Formula & Space group & Case & Method & Remark & Result \\
\hline
interstitial Cu in amorphous Ta$_{39}$Al$_{14}$N$_{47}$ & - & starting positions at the largest voids, after relaxation, mean over sites & RPBE on r2SCAN geometries & not checked against measurements; a learned potential made the glass & formation energy with μ_Cu = E(bulk Cu) 1.46 eV \\
Ru(tmm)(CO) adsorbed on Ru(0001) & - & tmm: trimethylenemethane & rev-vdW-DF2 & this method missed its lab check & formation energy ΔE$_{f}$ with respect to solid ruthenium and gaseous CH$_{4}$, H$_{2}$O and H$_{2}$ 4.25 eV \\
amorphous InGaZnO4 & - & O atom (bonded to 1 In and 2 Ga; 3.05 Å from the defect) at an O vacancy (charge +2; the missing O was bonded to 1 In, 1 Ga and 2 Zn; nearest metals Ga at 2.0 Å, Zn at 2.1 Å, Zn at 2.2 Å, In at 2.4 Å and Ga at 3.5 Å) & HSE06 on r2SCAN geometries & such values missed their lab check; a learned potential made the glass & ¹⁷O quadrupolar coupling constant C_Q 4.99 MHz \\
ZnEt2 adsorbed on hydroxylated monoclinic ZrO2(-111), with 4.5 bridging OH per nm² & - & coverage 0.75 per nm², intact & r2SCAN+rVV10 & a bond of the surface opens & shortest C(adsorbate)-Zr(surface) bond length 2.70 Å; shortest H(adsorbate)-Zr(surface) bond length 2.33 Å; shortest Zn(adsorbate)-O(surface) bond length 2.07 Å; largest Δr(Zn–C) upon adsorption 0.126 Å \\
bixbyite In2O3 & Ia-3 & Ni on In's site, on the In site with 6 O neighbours at a mean 2.18 Å, net spin 0 μB at charge +1 and 1 μB at charge 0 & DD-r2SCAN & a lower electronic state was found; such values missed their lab check & vertical emission energy for radiative electron capture at charge state +1 1.13 eV; vertical photoionization energy for electron emission from charge state 0 3.46 eV \\
bare (100) surface of TiN & - & ordered monolayer of the phosphonic acid C2H7O3P (R-PO(OH)2 → RPO3H* + ½ H2, R = ethyl) & rev-vdW-DF2 & this kind of calculation missed its lab check & most stable coverage by energy per molecule (among 3.2, 3.74 and 4.48) 3.20 molecules/nm² \\
W at the coincidence interface between Cu(111) and bcc Ta(110) & - & one solute per 0.78 nm² of interface, lattice-matched at 14:10 surface cells with a 10.2° twist, mismatch strain of 3.1% and -2.7% taken up by Ta & RPBE & the same calculation in r2SCAN missed its lab check; an idealized interface, with no sites tried inside the Ta; the conductor would break within itself first & Rice-Wang change in cleavage work per impurity atom (negative when embrittling), impurity left on the Cu side of the cleaved interface 1.06 eV \\
bare silver (111) facet & - & etch step Cl2(g) → 2 Cl (each on 3 Ag) (Cl2 breaking its Cl-Cl bond), lateral cell area of 1.15 nm² & r2SCAN+rVV10 & not checked against measurements & E(product) − E(separated reactants) -3.99 eV \\
pristine molybdenum (110) substrate & - & O atom (bonded to C and Al, and to 2 Mo of the surface) of intact adsorbed AlMe2(OiPr), coverage 0.89 × 10¹⁴ cm⁻² & RPBE ΔSCF on r2SCAN+rVV10 geometries & its lab check passed, but had no case like this; at best metastable, as a reacted form is lower & Fermi-referenced O 1s XPS binding energy calibrated to a single measured peak 532.06 eV \\
NEt3 adsorbed on amorphous Si3N4 with 4.3 NH2 and 4.3 NH per nm² & - & 0.86 intact molecules per nm² & r2SCAN+rVV10 & one small patch, and a learned potential made the glass; the surface is metastable, as it has a lower form & shortest H···N hydrogen-bond distance (surface N-H donor) 2.06 Å; largest Δr(C–H) upon adsorption -0.013 Å \\
orthorhombic HfSi$_{2}$ & Cmcm & N substituting for Si in an off-center position, 4c Si position, closest atom Si at 2.39 Å & RPBE & not checked against measurements & defect formation energy relative to the lowest-energy N site at the Hf-rich limit where a native defect becomes spontaneous 0.00 eV; defect formation energy relative to the lowest-energy N site at the Si-rich limit where a native defect becomes spontaneous 1.07 eV; relative formation energy of N (most stable site = 0) at chemical potentials midway between the two limits 0.04 eV \\
Cl-terminated Si$_{0.5}$Ge$_{0.5}$(100)-(2×1) (one Cl per dimer atom) & - & one impact of a neutral 25 eV Ar atom, incident along the normal, on a line that passes 1.58 Å from Cl 1.9 Å above the top and 1.82 Å from Si 2.5 Å below the top, slab at 0 K, at the moment of the greatest force on the projectile & r2SCAN molecular dynamics & the total energy wasn't well conserved; one trajectory, not a mean & projectile kinetic energy E$_{k}$ 17.83 eV \\
bare monoclinic HfO2(-111) & - & reaction HfCl3* → HfCl2* + Cl* (further dissociation; following HfCl4 → HfCl3* + Cl*; the grafted Hf is bonded to two O of the surface), 1.31 nm² cell & rev-vdW-DF2//r2SCAN+rVV10 & not checked against measurements; the initial surface has a lower form & reaction energy 0.39 eV; energy of reaction to the product, lowest-energy site found 0.27 eV \\
amorphous Si2N2O & - & reaction Si-N + H2O → Si-OH + H-N of one molecule with one Si-N bond, at one 1.75 Å bond picked as typical, with the attacked Si bonded to 4 N, and the leaving N to 3 Si at angles of 109° and 121° to the bond & PBE0-D3(BJ) on r2SCAN+rVV10 geometries & the same calculation in r2SCAN+rVV10 missed its lab check on reaction energies; a learned potential made the glass; the attacked bond doesn't fully break & net reaction energy E$_{rxn}$ (reference: molecule in vacuum and empty glass matrix, negative values favorable) 1.09 eV \\
gaseous RuCl3Br & - & name: bromotrichlororuthenium & ωB97M-V//ωB97X-D3(BJ) & a ground state's spin is unsure & multiplicity of the electronic ground state 1 \\
gas-phase dissociative ionization e⁻ + Mo(EtCp)(CO)2(NO) → Mo(EtCp)(CO)2⁺ (rearranged) + NO + 2 e⁻ & - & - & r2SCAN-D4//ωB97X-D3(BJ) & not checked against measurements; a ground state's spin is unsure & thermochemical reaction threshold ΔE(0 K) 10.60 eV \\
pre-reactive complex for the protonolysis reaction CuCl + H$_{2}$O$_{2}$ → Cu(OOH) + HCl in the gas phase & - & S = 0 & PW6B95-D3(BJ)//ωB97X-D3(BJ) & not checked against measurements & enthalpy at 298 K with respect to the infinitely separated reactants -90.8 kJ/mol \\
monoclinic ordered Hf$_{0.5}$Zr$_{0.5}$O$_{2}$ & Pc & Zn diffusing interstitially, an ordered alloy, path: the lowest for long-range travel along one line, charge 0 & HSE06 & not checked against measurements & diffusion energy barrier 1.68 eV \\
gas-phase dissociative ionization e⁻ + BH2(OtBu) → BH2⁺ + OtBu + 2 e⁻ & - & - & B2GP-PLYP-D3(BJ)//ωB97X-D3(BJ) & not checked against measurements & thermochemical reaction threshold ΔE(0 K) 14.20 eV \\
NiAl & Pm-3m & step along [1-10] on the (110) surface, unreconstructed, one layer high, from the vicinal (2 2 -1) surface with terraces 5.7 Å wide, second lowest-energy edge termination in PBEsol at midway chemical potentials, whose least coordinated atom is Ni with 7 neighbours, with 0.5 fewer Al atoms per period than the crystal and its terraces would have & r2SCAN+rVV10 on rescaled PBEsol geometries & such dipoles came out smaller than the few measured ones & step dipole moment per repeat unit (positive when it reduces the work function) 0.111 D \\
c-CH$_{2}$CH$_{2}$CHCHCH$_{2}$CHCHCH/Cu(111) & - & - & r2SCAN+rVV10//rev-vdW-DF2 & the same calculation in rev-vdW-DF2 missed its lab check & formation energy (reference species: CH$_{4}$(g), H$_{2}$(g)) 8.82 eV \\
gas-phase reaction Zn(nPr)Cl → ZnCl + nPr & - & - & a collision-limit estimate on r2SCAN-D4//PBE0-D3(BJ) & not checked against measurements & upper limit of log10 k∞ (k∞ in s⁻¹) at 200 °C -11.4; upper limit of log10 k∞ (k∞ in s⁻¹) at 300 °C -6.2; upper limit of log10 k∞ (k∞ in s⁻¹) at 400 °C -2.5 \\
oxygen vacancy near the a-Al$_{2}$O$_{3}$/a-In$_{3}$GaZn$_{2}$O$_{8}$ interface & - & 2.4 Å into the amorphous In3GaZn2O8 from interface 2, total charge +1, reaction: H in the O vacancy → the vacancy + H on a nearby anion & r2SCAN + transition-state theory with a kT/h prefactor & one path at one site in one model; may include a change elsewhere in the stack; an end point may not be fully relaxed; not checked against measurements & log10 of the ZPE-corrected forward rate constant in s⁻¹ at 125 °C 2.3; log10 of the ZPE-corrected forward rate constant in s⁻¹ at 400 °C 6.9; log10 k$_{r}$ (s⁻¹, ZPE-corrected, T = 125 °C) 2.2; log10 k$_{r}$ (s⁻¹, ZPE-corrected, T = 400 °C) 6.8 \\
amorphous 1:3:6 indium-gallium-zinc oxide & - & O atom (bonded to 4 Zn at 1.91 to 2.09 Å), sample 4, generated by quenching, no defect introduced & r2SCAN & such values missed their lab check; a learned potential made the glass & ¹⁷O quadrupolar coupling constant C_Q 0.99 MHz; η$_{Q}$ 0.15 \\